Calculated properties

CoPd2Ni(1 1 0) surface (Pmm2, orthorhombic), film thickness 4.3 Å
functional: WC
remark: doubtful: it includes the strain energy of another functional's geometry
γ_surf: 2.0 J/m2

SrCd2PSb (P3m1, trigonal), neutral Sb_Cd (4-fold site), 30-atom host supercell, chemical potentials taken from the elemental phases
functional: PET-OMat-S (machine-learned potential)
formation enthalpy: 1.4 eV

MnCu2 (P-3m1), (0001) surface, 18.7 Å film
functional: PBE
remark: doubtful
γ_surf: 1.6 J/m2

ZrAl3-type MgPd3, Cd_Pd (site 1 of 3), with 8.33% cadmium
functional: PBEsol
remark: doubtful
electronic density of states near the Fermi level (within about 0.4 eV): 0.536 states/eV per atom